Computed values

cubic TiBaO3, +3% biaxial strain in the (001) plane, other dimensions held by GGA-PBE -> avg. NN distance r_NN 2.213 angstrom, shortest center-to-vertex distance in the O coordination polyhedron 2.014 angstrom, maximum distance from O to its first-shell neighbors 2.074 angstrom
In4PO4I (C2/m), +3% uniaxial strain along [100], other dimensions held by r²SCAN -> avg. NN distance r_NN 2.280 angstrom, shortest center-to-vertex distance in the P coordination polyhedron 2.689 angstrom, maximum distance from P to its first-shell neighbors 2.689 angstrom
AlNbN2Br2 (Pm), +1% biaxial strain in the (100) plane, other dimensions held by PBE+D3(BJ) -> avg. NN distance r_NN 2.199 angstrom, shortest center-to-vertex distance in the N coordination polyhedron 1.921 angstrom, maximum distance from N to its first-shell neighbors 1.999 angstrom
Al2Zr5C3 (R-3m), -2.4% uniaxial strain along [0001], other dimensions held by GGA-PBEsol -> avg. NN distance r_NN 2.406 angstrom, shortest center-to-vertex distance in the C coordination polyhedron 2.234 angstrom, maximum distance from C to its first-shell neighbors 2.356 angstrom
CdI2-type MgI2, +1.6% biaxial strain in the (0001) plane, other dimensions held by r2SCAN+D3(BJ) -> avg. NN distance r_NN 2.941 angstrom, shortest center-to-vertex distance in the Mg coordination polyhedron 2.941 angstrom, maximum distance from Mg to its first-shell neighbors 2.941 angstrom
SnTe (Fm-3m), on the lattice of GeTe by GGA-PBE -> avg. NN distance r_NN 3.008 angstrom, avg. NN distance at the Sn site (6 neighbors) 3.008 angstrom
ordered HfS0.5SeTe0.5, atomically thin sheet, -0.8% biaxial strain in its plane by GGA-PBEsol -> avg. NN distance r_NN 2.614 angstrom, vertical height h between the lowest and highest atoms 3.491 angstrom, shortest center-to-vertex distance in the Hf coordination polyhedron 2.510 angstrom, maximum distance from Hf to its first-shell neighbors 2.876 angstrom
La4C2N5 (C2/m), on the lattice of La4B2N5 by GGA-PBEsol -> avg. NN distance r_NN 1.932 angstrom, avg. NN distance at the C site (2 neighbors) 1.422 angstrom
Ge2BiGaTe5 (P3m1), +2% uniaxial strain along [1-100] by r2SCAN+rVV10 (remark: doubtful: the cells may differ in a second way, such as a distortion that only some of them made, so their differences needn't come from the stated change) -> avg. NN distance r_NN 2.841 angstrom, shortest center-to-vertex distance in the Ga coordination polyhedron 2.722 angstrom, maximum distance from Ga to its first-shell neighbors 3.589 angstrom, mean strain normal to the load axis -0.434 %
ordered Sn0.125Si0.375Ge0.5 (Pmm2), +2% biaxial strain in the (001) plane, other dimensions held by GGA-PBE -> avg. NN distance r_NN 2.489 angstrom, shortest center-to-vertex distance in the Sn coordination polyhedron 2.640 angstrom, maximum distance from Sn to its first-shell neighbors 2.678 angstrom
VO2(B) (C2/m), +1.6% biaxial strain in the (001) plane, other dimensions held by GGA-PBE -> avg. NN distance r_NN 1.827 angstrom, shortest center-to-vertex distance in the O coordination polyhedron 1.701 angstrom, maximum distance from O to its first-shell neighbors 2.128 angstrom
PbMgO2, atomically thin sheet, +1.5% biaxial strain in its plane by GGA-PBEsol -> avg. NN distance r_NN 2.104 angstrom, vertical height h between the lowest and highest atoms 1.496 angstrom, shortest center-to-vertex distance in the O coordination polyhedron 2.031 angstrom, maximum distance from O to its first-shell neighbors 2.031 angstrom
TaTiBa2O6 (P4/mmm), -3% biaxial strain in the (110) plane, other dimensions held by GGA-PBEsol -> avg. NN distance r_NN 2.131 angstrom, shortest center-to-vertex distance in the O coordination polyhedron 1.952 angstrom, maximum distance from O to its first-shell neighbors 2.030 angstrom
ordered In0.75Al0.25P0.875As0.125 (P3m1), on the lattice of Ga6Al2P7As by r²SCAN -> avg. NN distance r_NN 2.348 angstrom, avg. NN distance at the In site (4 neighbors) 2.400 angstrom
WSeTe, atomically thin sheet, -1% biaxial strain in its plane by GGA-PBEsol -> avg. NN distance r_NN 2.588 angstrom, vertical height h between the lowest and highest atoms 3.521 angstrom, shortest center-to-vertex distance in the W coordination polyhedron 2.531 angstrom, maximum distance from W to its first-shell neighbors 2.700 angstrom
NbTa2AsO10 (Amm2), +3% biaxial strain in the (001) plane, other dimensions held by GGA-PBE -> avg. NN distance r_NN 1.834 angstrom, shortest center-to-vertex distance in the O coordination polyhedron 1.729 angstrom, maximum distance from O to its first-shell neighbors 2.034 angstrom